Computed values

alpha-cristobalite SiO2 (P41212), -1.5% uniaxial strain along [001], other dimensions held by Vashishta (force field) -> lowest optical-branch frequency at the BZ center (negative for an imaginary mode) 55.51 1/cm
OsRuAl4 (C2/m, no. 12), +2.4% [010]/[100] shear strain by PET-MAD-S 1.6 (machine-learned potential) -> lowest optical-branch frequency at the BZ center (negative for an imaginary mode) 126.2 1/cm
ZnHgSTe (P4/mmm, no. 123) by MACE-MPA-0 (machine-learned potential) -> lowest optical-branch frequency at the BZ center (negative for an imaginary mode) -170.2 1/cm
HfZrSi2O8 (I-4m2) by PBE -> lowest optical-branch frequency at the BZ center (negative for an imaginary mode) 135.6 1/cm
CdSiN2 (R3m, no. 160), (0001) plane strained biaxially by +0.5% by PBEsol -> lowest optical-branch frequency at the BZ center (negative for an imaginary mode) 115.9 1/cm
TaWS4, 2D form, +1.5% equibiaxial in-plane strain by PET-MAD-S 1.6 (machine-learned potential) -> lowest optical-branch frequency at the BZ center (negative for an imaginary mode) 109.5 1/cm
InBP2 (P-4m2), +1% biaxial strain in the (001) plane by PBE+D4 -> lowest optical-branch frequency at the BZ center (negative for an imaginary mode) 109.8 1/cm
SnZrO3 (R3m, no. 160), under biaxial strain of +1% in the (0001) plane, other dimensions fixed by PBEsol -> lowest optical-branch frequency at the BZ center (negative for an imaginary mode) 134.2 1/cm, mean electronic dielectric constant ε∞ 5.933, direction-averaged n(0) 2.436, birefringence Δn (ne − no) -0.110
Hf3V3C4 (P3m1, no. 156) by MACE-MPA-0 (machine-learned potential) -> lowest optical-branch frequency at the BZ center (negative for an imaginary mode) -51.86 1/cm
cubic perovskite BaTiO3, -0.5% axial strain in the [110] direction by PBEsol -> lowest optical-branch frequency at the BZ center (negative for an imaginary mode) -193.1 1/cm, mean electronic dielectric constant ε∞ 6.723, direction-averaged n(0) 2.593; vs expt.: unstrained BaTiO3 (P4mm): electronic permittivity = 5.76 (approximate, square of visible refractive index 2.4); unstrained BaTiO3 (cubic, Pm-3m): refractive index = 2.42 (paraelectric phase at the Curie point)
Cu6NBr3 (Fm-3m, no. 225) by PET-OMat-S (machine-learned potential) -> lowest optical-branch frequency at the BZ center (negative for an imaginary mode) -60.07 1/cm
BaCaCd4Sb4 (P2/m, no. 10) by PBE -> lowest optical-branch frequency at the BZ center (negative for an imaginary mode) 40.39 1/cm
orthorhombic perovskite RbNbO3, -1.2% axial strain in the [001] direction by PBEsol -> lowest optical-branch frequency at the BZ center (negative for an imaginary mode) -101.5 1/cm, mean electronic dielectric constant ε∞ 5.535, direction-averaged n(0) 2.353
Ti (P6/mmm, no. 191), pressure: 2 GPa by PET-OMAD-S (machine-learned potential) -> lowest optical-branch frequency at the BZ center (negative for an imaginary mode) 124.6 1/cm
rutile-type VF2 by PET-OMat-S (machine-learned potential) -> lowest optical-branch frequency at the BZ center (negative for an imaginary mode) 98.19 1/cm
NiAg3 (Pmm2, no. 25) by PET-OMat-S (machine-learned potential) -> lowest optical-branch frequency at the BZ center (negative for an imaginary mode) 63.63 1/cm